Computed values

According to DFT-r2SCAN, CuSbF7 [Imma] has an E_form of -2.26 eV atom⁻¹.

According to DFT-HSE06, Ag2FeCl4 [Cmmm] has a calculated band-gap energy of 2.91 eV.

According to r2SCAN+rVV10, Br2CoPdS2 [P-3m1] has an E_form of -0.42 eV atom⁻¹.

According to r2SCAN+rVV10, Al4Co2Cs3F21 [C2221] (remark: the magnetic order is undecided) has a magnetization M of 0.13 μB per atom.

At the DFT-PBE level, Hg2Y [P6/mmm] shows a rigidity modulus of 26.1 GPa and an elastic modulus (E) of 69 GPa.

According to DFT-PBE, Cu2GdIn [Fm-3m] has an E_form of -0.31 eV atom⁻¹.

According to DFT-r2SCAN, La2Ni2O5 [P4/mmm] has a magnetization M of 0.00 μB per atom.

At the DFT-r2SCAN level, ordered Cs0.25Rb0.25Na0.5H [Cmc21] shows a cell volume per atom of 23.7 A^3/atom.

According to r2SCAN linear response, mean field, As4Fe4Na [P4mm] (transition: Néel) has a mean-field Néel temperature T_N from linear-response theory of 1528 K.

According to DFT-r2SCAN, LaEu2Be2Si4 [Amm2] has a rigidity modulus of 67 GPa and an elastic modulus (E) of 155 GPa.

According to DFT-r2SCAN, FNZn2 [I41/amd] has a cell volume per atom of 11.0 A^3/atom.

At the derived from diffusion Monte Carlo on cohesion (with LDA's fixed nodes, against r2SCAN+rVV10) level, F3IO [Cm] shows a decrease in cohesive energy E_coh with diffusion Monte Carlo (DMC) of 0.23 eV atom⁻¹.